Calculated properties

Ag$_{2}$Cu$_{4}$AsPS$_{8}$ (space group Pm, no. 6) / MS-PBEl / electron effective mass 0.24 m₀
TiTa$_{3}$Mo$_{4}$ (space group P4/mmm, no. 123), substitutional Hf on the Ta site (site 2 of 3), site fraction 1/12 / DFT (PBEsol) / substitution energy 0.56 eV